Calculated properties

Calculations on the recoil ejection of Cl from the surface of HCl/Ge(100) at a coverage of 0.8 HCl per nm² (starting from the clean p(2×2) buckled-dimer surface) (single recoil event of 4.011 eV, outermost Cl knocked outward at 0° to the surface normal, 1 Cl-Ge bond to the substrate, 1.28 nm² supercell at 0 K) with r²SCAN molecular dynamics yield an outward normal displacement of Cl at t = 13.13 fs of 0.58 Å, an outward normal displacement of Cl at t = 24.12 fs of 1.00 Å, an outward normal displacement of Cl at t = 41.72 fs of 1.55 Å, an outward normal displacement of Cl at t = 61.52 fs of 2.04 Å and an outward normal displacement of Cl at t = 83.52 fs of 2.50 Å.